compound  symmetry  method  result
Sc3Fe7B2  R-3m  r2SCAN meta-GGA  formation energy -0.26 eV atom⁻¹
SrMgIrGe2  No. 119  r2SCAN meta-GGA  calculated band gap in the presence of spin-orbit coupling 0.00 eV
K3Na3MnBr8  No. 166  r²SCAN+U+rVV10  T_CW -1.9 K
SrNb5O8  No. 83  r2SCAN meta-GGA  n(Nb 4d) per atom summed over filled states 3.3; centre of gravity of the occupied Nb 4d states with respect to the Fermi energy -3.96 eV; n(O 2p) per atom summed over filled states 4.9; centre of gravity of the occupied O 2p states with respect to the Fermi energy -5.67 eV
MnHfTiO6  No. 102  HSE06 hybrid DFT  calculated E_g (direct) 2.48 eV; calculated band gap in the presence of spin-orbit coupling 2.48 eV
La2PtAu2  C2/m  r2SCAN meta-GGA  color coordinate L* 71; CIELAB a* 3; b* coordinate in CIELAB colour space 6; CIELAB chroma C* 7
TiTa2P  No. 63  r2SCAN meta-GGA  plasma energy 3.75 eV; Fermi-surface rms average of v_F 4.27 ×10⁵ m/s; electrical resistivity times electron MFP 16.0 ×10⁻¹⁶ Ω m²; minimum plasma energy ħω_p 3.72 eV; ω_p,max 3.82 eV; figure of merit ρλ along the optimal transport axis 15.3 ×10⁻¹⁶ Ω m²
C9H17CoN6  P-1  HSE06 hybrid DFT  calculated E_g (direct) 5.80 eV; calculated band gap in the presence of spin-orbit coupling 5.72 eV